Simulation summary

crystal; symmetry; case; theory; remark; result
V2CuC; R3m; -; r2SCAN+SOC; -; E_f -0.27 eV per atom
InGa2PSb2; Cm; -; PET-MAD-S 1.6 (machine-learned potential); -; mean atomic volume 27.5 A^3/atom
PbSnSSe; C2/m; -; r2SCAN; -; E_f -0.54 eV per atom
Ta2Nb4C3; P-3m1; -; PET-OMAD-S (machine-learned potential); -; "isotropic shear modulus μ (Hill approximation) 77.07 GPa; modulus of elasticity (Hill average) 205.1 GPa; elastic modulus C11 370.5 GPa; elastic modulus C12 107.4 GPa; elastic modulus C13 127.1 GPa; elastic modulus C33 354.1 GPa"
KRbLaYTe4; P2/m; +1.6% biaxial strain in (001), no Poisson relaxation; PBEsol; without LO-TO splitting; ω_max(Γ) 157 cm⁻¹
RbGeH3; R3m; on the lattice of CsGeH3; r2SCAN; without LO-TO splitting; ω_max(Γ) 1722 cm⁻¹
AlGaS3; Cc; -; r2SCAN; -; E_f -1.05 eV per atom
ordered Sr0.8Ca0.2Te; I4/mmm; -; RS-DDH; -; calculated band gap 2.74 eV
LaFe2Al; R-3m; -; PET-OMat-S (machine-learned potential); -; "isotropic shear modulus μ (Hill approximation) 31.86 GPa; modulus of elasticity (Hill average) 83.74 GPa; elastic modulus C11 147.6 GPa; elastic modulus C12 69.08 GPa; elastic modulus C13 37.03 GPa; elastic modulus C33 110.7 GPa"
TaTiN2; Cmc21; -; LDA; -; D(E) averaged from about 0.2 eV below to about 0.2 eV above E_F 0.579 states/eV per atom
MgSn5; P-62m; under uniaxial strain of +2.25% in the [0001] direction; OFR2; -; calculated band gap 0.00 eV
KNaTl2I4; P2/m; under uniaxial strain of -1.5% in the [100] direction; revM11; -; calculated band gap 7.70 eV
zinc-blende BeS; F-43m; biaxially strained by +2% in the (110) plane; WC; without LO-TO splitting; ω_max(Γ) 561 cm⁻¹
Cr3WCu4Al4; I4mm; -; MACE-MPA-0 (machine-learned potential); -; "isotropic shear modulus μ (Hill approximation) 74.48 GPa; modulus of elasticity (Hill average) 194.6 GPa; highest Γ-point phonon frequency of the simulation cell 309.3 cm⁻¹; excess enthalpy over a mechanical mixture of P4/nmm CrCuAl and P4/nmm WCuAl 15.41 meV per atom; VRH Poisson's ratio 0.306; polycrystalline P-wave velocity 5.994 km/s"
La2Cu3Ge; Pmm2; -; OFR2; -; E_f -0.42 eV per atom
TiCrRu5Ir; Amm2; at 8 GPa; PBEsol; -; frequency of the lowest Γ-point optical mode (negative values denote imaginary frequencies) 114.5 cm⁻¹
BaBi2B2O7; R32; -; SevenNet-l3i5+D3(BJ) (machine-learned potential); -; frequency of the lowest Γ-point optical mode (negative values denote imaginary frequencies) -91.12 cm⁻¹
MoVSi; P4/nmm; -; PBEsol; -; frequency of the lowest Γ-point optical mode (negative values denote imaginary frequencies) 126.4 cm⁻¹
NaYIn2Br6; R3; -; SevenNet-0 (machine-learned potential); -; "isotropic shear modulus μ (Hill approximation) 4.31 GPa; modulus of elasticity (Hill average) 11.94 GPa; elastic modulus C11 25.35 GPa; elastic modulus C12 17.84 GPa; elastic modulus C13 13.79 GPa; elastic modulus C33 19.61 GPa"
YAlWO6; P312; -; PBEsol; -; mean atomic volume 11.7 A^3/atom
2H-SiC; P6_3mc; strained +3.6% in shear between [11-20] and [1-100]; AM05; -; "E(ε) − E(0) 8.210 meV per atom; τ_shear 7.067 GPa"
LaPtGa3; I4mm; -; r2SCAN+SOC; -; E_f -0.91 eV per atom
Y4GaSi3; Cm; -; MACE-MPA-0 (machine-learned potential); -; "isotropic shear modulus μ (Hill approximation) 56.54 GPa; modulus of elasticity (Hill average) 135.7 GPa; VRH Poisson's ratio 0.200; polycrystalline P-wave velocity 5.634 km/s; transverse elastic wave velocity in the polycrystal 3.451 km/s; θ_D from the mean sound velocity 403.1 K"
YCu5As; P4/mmm; -; r2SCAN; -; "crystal density 7.148 g cm⁻³; average nearest-neighbor distance 2.573 Å; unit-cell parameter a 4.071 Å; lattice parameter c 6.751 Å; average Cu-site bond length (first coordination sphere) 2.699 Å"
SrRhIrGe2; I-4m2; -; PBEsol; -; E_f -0.74 eV per atom
Cs2VMnF6; Fm-3m; on the lattice of Rb2VMnF6; LAK; -; maximum local spin moment 4.598 μ_B
Y2Ir2Cd; Immm; -; HSE06; -; E_f -0.79 eV per atom
GaBiS3; P2_1/m; -; HSE06; -; highest Γ-point phonon frequency of the simulation cell 346.6 cm⁻¹
BaCu2As2; P4/nmm; -; OFR2; -; mean atomic volume 19.4 A^3/atom
Li2GeSe3; Imm2; -; BLYP; -; frequency of the lowest Γ-point optical mode (negative values denote imaginary frequencies) 57.27 cm⁻¹
SrO3; Aea2; strained +1.5% in shear between [100] and [010]; BLYP; -; calculated band gap 2.39 eV
HfNb2WP4; Pmm2; -; r2SCAN; -; "crystal density 8.716 g cm⁻³; average nearest-neighbor distance 2.529 Å; unit-cell parameter a 3.332 Å; lattice parameter b 3.336 Å; lattice parameter c 11.52 Å; ⟨d⟩ from the Hf site to its 6 NNs 2.592 Å"